crystal & symmetry & system & method & mean surface energy γ [J m-2] & average tensile surface stress (τ$_{11}$ + τ$_{22}$)/2 [N/m] \\
\hline
Sc5Zr4N10 & C2/m & (001) surface, ending in ScN over ScN and ScN and, on the other side, ending in ScN over ScN and N & r²SCAN & 2.00 & 0.7 \\